Calculated properties

L12-ordered Fe3Pt, +4.5% uniaxial strain along [110], other dimensions held by r2SCAN => average nearest-neighbor distance 2.646 Å, d_min(Pt–first shell) 2.646 Å, first-shell Pt bond distance (max.) 2.765 Å
alpha-Zn3P2 in #137, -3% biaxial strain in the (001) plane, other dimensions held by HSE06 => average nearest-neighbor distance 2.328 Å, d_min(P–first shell) 2.302 Å, first-shell P bond distance (max.) 2.529 Å
In4Al3As4Sb3 in #160, on the lattice of In4Al3P4Sb3 by r2SCAN => average nearest-neighbor distance 2.542 Å, mean distance between the arsenic site and the 4 closest atoms 2.566 Å
Hf3Sn2O10 in R-3m, on the lattice of Hf3Ti2O10 by r2SCAN => average nearest-neighbor distance 2.128 Å, mean distance between the tin site and the 8 closest atoms 2.143 Å
CaCuO2 in P4/mmm, +1.8% shear strain between [001] and [100] by r2SCAN => average nearest-neighbor distance 2.053 Å, d_min(Ca–first shell) 2.463 Å, first-shell Ca bond distance (max.) 2.507 Å
MoCu5 in #65, on the lattice of MoNi5 by PBEsol => average nearest-neighbor distance 2.466 Å, mean distance between the copper site and the 12 closest atoms 2.503 Å
Cs2SrClI3 in Immm, on the lattice of Cs2CaClI3 by r2SCAN => average nearest-neighbor distance 3.219 Å, mean distance between the strontium site and the 2 closest atoms 2.702 Å
Pt2In in P63/mmc, on the lattice of Ni2In by r2SCAN => average nearest-neighbor distance 2.505 Å, first-shell ⟨d⟩ at the Pt site 2.713 Å
Ag2CoI4 in #111, spins 120° spiral by rVV10 => average nearest-neighbor distance 2.721 Å
Ba2SrTi3O9 in #8, +3% shear strain between [001] and [100] by r2SCAN => average nearest-neighbor distance 2.063 Å, d_min(Ti–first shell) 1.882 Å, first-shell Ti bond distance (max.) 2.129 Å
Mo4W5 in #164, on the lattice of Ta4W5 by r2SCAN => average nearest-neighbor distance 2.784 Å, mean distance between the molybdenum site and the 14 closest atoms 2.973 Å
Sc2TaC2 in C2/c, -3% biaxial strain in the (001) plane, other dimensions held by r2SCAN => average nearest-neighbor distance 2.153 Å, d_min(C–first shell) 2.070 Å, first-shell C bond distance (max.) 2.316 Å
BaNi3 in #166, +3% biaxial strain in the (0001) plane, other dimensions held by r2SCAN => average nearest-neighbor distance 2.540 Å, d_min(Ni–first shell) 2.437 Å, first-shell Ni bond distance (max.) 2.460 Å
alpha-PbO2 in #60, +1.6% uniaxial strain along [001], other dimensions held by r2SCAN => average nearest-neighbor distance 2.150 Å, d_min(O–first shell) 2.150 Å, first-shell O bond distance (max.) 2.238 Å
HfFeCoIn in #216, on the lattice of TiFeCoIn by PBEsol => average nearest-neighbor distance 2.585 Å, mean distance between the hafnium site and the 8 closest atoms 2.585 Å
Cr8Al in #139, +1% uniaxial strain along [001], other dimensions held by r2SCAN => average nearest-neighbor distance 2.413 Å, d_min(Cr–first shell) 2.323 Å, first-shell Cr bond distance (max.) 2.988 Å